r²SCAN predicts that a free-standing [100] nanowire (d = 0.92 nm) of Ru₂Al₃ (No. 139) (15-atom Al₉Ru₆ repeat unit, axial transport at 300 K, atomic-sphere projection) (remark: another spin state competes) has a G_undercoordinated/G_total (ballistic) of 90.0 %.
rev-vdW-DF2 with HSE06 band edges gives a B interstitial defect in InAlP₂ (No. 115) (μ_i = μ_i(pure element) for every species) (remark: a lower state may be missing; not checked against measurements) a formation energy for E_F in the middle of the band gap of 3.52 eV and a thermodynamically stable charge state at E_F = E_VBM + E_g/2 of 1 e.
r²SCAN+rVV10 gives the In_n cluster (n = 3) adsorbed on a 1T-phase SnS₂ monolayer (minimum-energy configuration found, non-reacted with the surface) (remark: this method missed its lab check) a −E_form per atom of the adsorbed cluster, relative to isolated adatoms (positive = stable) of -0.12 eV, an energy to remove one atom from the cluster as an isolated adatom of -0.15 eV and a cluster binding energy per atom with respect to atoms in vacuum (> 0 if bound) of 2.25 eV.
r²SCAN+rVV10 gives an isolated slab with 8 metal-atom layers built from bulk P21/c HfO₂ in the (101) orientation (with 3 adsorbed H₂O per face in a 41 Å² surface unit cell) (remark: not checked against measurements) a bulk-referenced out-of-plane strain between cation planes 1 and 2 (labeled from the surface, two-face average) of -5.2 %, a bulk-referenced out-of-plane strain between cation planes 2 and 3 (labeled from the surface, two-face average) of 3.2 %, a bulk-referenced out-of-plane strain between cation planes 3 and 4 (labeled from the surface, two-face average) of -0.5 % and a bulk-referenced out-of-plane strain between cation planes 4 and 5 (labeled from the surface, two-face average) of 1.3 %.
rev-vdW-DF2 predicts that the reaction Si2Cl6* → 2 SiCl3* on Ni-terminated δ-Ni2Si(100) (axes b < a < c) precovered with 3.8 CO per nm² (A = 1.05 nm²) (remark: the layer rearranges into a higher form than its reference, and a lower one may exist; DFT didn't follow the whole path) has a d(Si–Si) at the saddle point for the bond being cleaved of 3.50 angstrom, an imaginary frequency of the transition state (magnitude, rigid slab) of 86 cm⁻¹, a net Bader charge of the adsorbate at the transition state of -0.85 e and a ΔE_ZPE‡ for the forward reaction of -0.06 eV.
r²SCAN+rVV10 gives a single N adatom on monolayer 1T-PtS2 (remark: the adatom is metastable, as it's lower once it enters or rearranges the surface) a shortest distance to an S atom at the most stable adsorption site of 1.58 angstrom, an adatom height at the lowest-energy site, relative to the outermost atom of the clean surface of 0.57 angstrom, a net Bader charge at the lowest-energy adsorption site of -1.03 e and a magnitude of the Hirshfeld atomic spin population N↑ − N↓ of the adatom at the minimum-energy site of 0.52 μB.
optB88-vdW//rev-vdW-DF2 predicts that the reaction CH3OH* → CH2OH* + H* on Rh(111) precovered with 1.9 (MeCp) per nm² (1.57 nm² cell) (remark: the same calculation in rev-vdW-DF2 missed its lab check on clean surfaces' barriers) has an activation energy (E_a) relative to the adsorbed reactant state of 0.72 eV and a reverse activation barrier from the separately adsorbed products of 0.74 eV.
DD-RSH-CAM predicts that Ag replacing Zr in HfZrO₄ (No. 4) (chemically ordered alloy) has a zero-phonon energy for electron capture at a centre of charge -2 of 3.46 eV, a d_FC (electron capture, initial charge state -2) of 1.17 eV, an average vibrational quantum for electron capture by a centre of charge -2 of 67 meV, a lower-bound estimate of the Huang–Rhys parameter S for electron trapping in charge state -2 of 17.4, a classical electron capture barrier ΔE_b (initial charge -2) of 1.12 eV and an emission maximum assuming radiative electron capture by a center of charge -2 of 2.29 eV.
HSE06 on r²SCAN geometries gives an O atom (bonded to 2 Ga and 1 Zn; to 2 Ga and 2 Zn without the defect; 3.31 Å from the defect) at an O vacancy holding one H (charge +1; as H on metal; the missing O was bonded to 1 In, 1 Ga and 1 Zn; nearest metals Ga at 1.8 Å, Zn at 2.3 Å, In at 2.6 Å, Ga at 3.2 Å and Zn at 3.3 Å) in amorphous In-Ga-Zn oxide (In:Ga:Zn = 1:2:1) (remark: such values missed their lab check; a learned potential made the glass) a ¹⁷O quadrupole coupling constant (C_Q) of 4.89 MHz.
rev-vdW-DF2//r²SCAN+rVV10 gives the etch step *YF2 + *O + HF(g) + H2O(g) → *YF2-F + *O-H + H2O(g) (HF splitting its H-F bond over YF2 and O, with H2O as the proton's relay) on fluorinated C-type Y₂O₃(111), 9.3 F per nm² (site Y initially bonded to O at 2.20, 2.22, 2.28, 2.33 Å and F at 2.29, 2.38 Å, 1.94 nm² cell) (remark: not checked against measurements; the surface has many forms, and lower ones may exist) an E(slab with both reactants co-adsorbed) − E(slab) − ΣE(isolated molecules) of -1.15 eV, an E(separated products) − E(separated reactants) of -1.43 eV, a reaction energy from separated reactants to adsorbed products of -1.99 eV and a desorption energy of the gas-phase product of 0.56 eV.
RPBE//rev-vdW-DF2 gives the reaction C6H6* → cyclo[CCHCHCHCHCH]* + H* on Si-terminated Mo3Si(110) precovered with 17.7 Si per nm² (A = 1.35 nm²) (remark: not checked against measurements; the surface itself rearranges; the layer rearranges into a lower form than its reference; the search may have missed a lower arrangement of the layer) an energy of reaction with all species adsorbed separately of -0.37 eV.
r²SCAN+rVV10 on rev-vdW-DF2 geometries gives an ordered monolayer of the phosphonic acid C4H11O3P (R-PO(OH)2 → RPO3H* + H*, R = butyl, H* on a surface anion) on clean AlN(10-10) surface (1-molecule cell, 3.24 molecules/nm²) (remark: this kind of calculation missed its lab check; such changes were mostly too negative; protons moved, so the layer isn't quite the equation's product) a WF shift vs. uncoated substrate (flat-band vacuum-level step) of 0.81 eV.